Simulation summary

Q: What does r²SCAN+rVV10 give for a top Ni atom (originally bonded to 5 Cl) carrying 2 CNCH3 on NiCl2(10-14) (1.44 nm² cell)?
A: The q_Bader(Ni) is 1.12 e, the total Bader charge of the ligands is 0.22 e, the outward displacement of the Ni atom is 0.30 Å, the shortest Ni–surface bond length is 2.37 Å and the number of bonds still linking the Ni atom to the surface is 4.